Relaxed structures from a DFT study of these cases:
- an O vacancy with added Cl near the interface of amorphous La2O3 on amorphous SiO2
- an O vacancy near the interface of amorphous La2O3 on amorphous SiO2

They can include metastable forms and reference structures, such as a clean host or a free molecule. Learned potentials proposed many of the starting structures, and made any amorphous part.

A periodic cell (La36O124Si35), relaxed in r2SCAN:
195
Lattice="11 0 0 0 11 0 0 0 26.0342" pbc="T T T"
Si 1.405 3.869 0.068
O 5.644 8.097 0.187
O 0.935 8.219 0.268
O 7.431 10.837 0.449
La 1.339 0.814 0.474
O 9.97 0.414 0.84
La 8.784 2.944 0.81
O 2.789 3.353 0.824
O 0.178 3.259 0.943
La 10.416 6.421 0.869
O 3.055 10.379 0.993
La 2.902 7.23 1.284
O 6.191 3.311 1.542
O 8.935 4.902 2.249
La 7.279 9.037 2.314
O 5.452 10.692 2.275
O 1.092 6.132 2.496
O 9.536 8.26 2.531
La 6.599 5.345 2.82
O 4.247 5.886 2.754
O 1.273 0.66 2.914
O 8.703 2.013 2.969
La 2.778 4.156 3.255
O 2.87 8.41 3.311
La 6.424 1.581 3.423
La 3.313 10.664 3.357
La 10.108 10.885 3.368
O 6.532 7.516 3.908
O 7.856 10.37 4.133
O 3.774 2.22 4.159
La 9.643 3.852 4.253
La 0.136 7.336 4.269
O 6.99 3.944 4.5
La 4.176 7.276 4.845
O 1.015 4.025 4.887
O 10.436 1.522 5.106
O 3.814 5.017 5.358
O 9.483 6.07 5.443
O 10.518 9.341 5.352
La 1.679 1.762 5.513
O 6.386 1.435 5.744
La 7.873 8.307 5.823
O 2.837 10.659 5.801
O 1.93 7.312 5.95
La 8.526 0.966 6.315
La 5.39 3.527 6.285
O 5.546 8.163 6.669
La 1.959 5.153 6.952
La 1.402 9.36 6.983
O 7.777 10.167 7.371
O 1.764 2.652 7.687
La 5.163 10.346 7.735
O 9.205 2.798 7.752
O 6.779 4.729 7.782
La 9.178 5.393 7.787
O 8.172 7.436 8.084
O 3.854 4.864 8.301
O 5.297 1.875 8.398
O 0.35 5.983 8.452
O 3.109 9.598 8.624
La 5.762 6.718 8.685
O 0.068 10.563 8.735
La 10.968 1.934 9.297
La 7.334 2.881 9.292
La 8.932 9.45 9.336
La 3.431 2.834 9.372
O 6.121 9.105 9.496
O 8.817 1.213 10.212
O 8.623 4.751 10.151
La 1.794 9.712 10.525
O 1.075 3.649 10.592
O 2.105 1.111 10.696
La 0.713 6.045 10.688
O 10.72 8.364 10.765
O 5.926 6.558 11.081
O 2.628 7.347 11.178
O 6.467 2.821 11.577
O 3.943 3.85 11.59
O 8.321 9.739 11.633
La 6.18 8.858 11.716
La 7.836 5.299 12.174
O 5.699 0.068 12.446
La 8.205 1.058 12.372
La 1.839 2.601 12.466
Si 5.235 3.372 12.472
La 3.948 6.212 12.637
O 10.334 6.192 12.841
La 9.975 8.679 12.949
O 10.823 1.558 12.956
O 1.285 9.689 12.963
O 1.671 5.035 13.202
O 8.677 3.349 13.345
O 5.729 4.649 13.305
O 4.529 2.222 13.436
O 7.842 7.529 13.399
Si 4.889 0.649 13.689
O 5.343 7.764 13.924
Si 0.361 5.607 13.956
O 3.432 10.976 13.951
O 9.496 10.719 14.149
Si 2.021 10.218 14.275
Si 10.576 0.878 14.412
Si 6.793 7.743 14.626
Si 9.312 3.496 14.808
O 5.923 0.589 14.949
O 10.6 4.507 14.868
O 0.803 6.881 14.94
O 1.024 0.315 15.007
O 2.416 8.938 15.214
O 7.107 9.206 15.305
O 9.884 2.059 15.351
O 3.36 6.348 15.399
O 8.122 4.13 15.743
Si 2.126 7.433 15.703
O 7.12 6.633 15.781
Si 6.543 10.536 16.011
O 5.484 4.707 16.255
Si 7.063 5.15 16.417
Si 4.087 5.433 16.587
O 7.717 0.277 16.845
O 2.951 4.356 17.006
O 5.307 10.151 16.981
O 2.012 7.507 17.32
O 0.916 2.825 17.792
O 4.364 6.473 17.804
O 7.478 5.166 18.004
Si 8.213 1.132 18.115
O 9.822 1.31 18.164
O 7.496 2.581 18.203
Si 2.325 3.486 18.213
Si 3.226 7.465 18.408
Si 5.128 9.852 18.547
O 3.415 2.348 18.572
O 3.853 8.899 18.731
Si 10.678 2.531 18.8
O 9.691 3.824 18.905
Si 8.065 3.943 18.891
O 6.516 9.165 19.076
O 4.826 0.228 19.348
O 7.811 0.393 19.487
O 1.938 4.391 19.511
Si 3.742 1.331 19.788
O 2.687 6.866 19.779
Si 7.604 9.905 20.03
O 2.383 0.585 20.247
O 9.064 9.212 20.185
O 0.26 2.159 20.277
O 7.57 4.069 20.427
Si 2.473 5.486 20.565
O 4.357 2.226 20.994
Si 1.067 1.013 21.104
O 3.873 4.891 21.115
O 0.327 8.175 21.149
O 0.053 10.77 21.214
Si 10.256 9.377 21.295
O 6.856 10.027 21.442
O 1.477 5.903 21.782
Si 4.382 3.572 21.886
Si 7.438 3.812 22.007
Si 1.336 7.479 22.212
O 2.862 8.098 22.179
O 5.867 3.848 22.428
O 1.639 1.539 22.525
O 8.022 2.36 22.466
O 9.513 9.319 22.719
O 8.153 4.989 22.837
Si 6.332 10.055 22.924
O 4.761 9.704 23.1
O 3.465 3.362 23.205
Si 3.873 8.365 23.395
O 6.44 0.526 23.585
O 4.931 7.196 23.72
O 0.802 7.801 23.699
Si 2.469 2.172 23.773
O 7.175 8.996 23.81
Si 7.619 1.638 23.873
Si 8.764 8.662 23.962
O 8.995 7.088 24.101
Si 8.298 5.631 24.315
O 8.899 0.855 24.514
O 1.362 2.908 24.718
O 0.974 10.371 24.691
O 3.424 1.312 24.756
O 3.028 8.651 24.761
O 7.054 2.679 24.938
Si 1.329 8.848 24.883
O 6.835 5.911 25.003
Si 5.491 6.821 25.227
O 9.19 4.845 25.359
O 9.255 9.309 25.355
La 4.93 3.53 25.707
Si 8.897 10.838 25.828
O 1.371 5.435 25.855
O 4.456 5.782 25.88
La 4.932 10.506 25.965
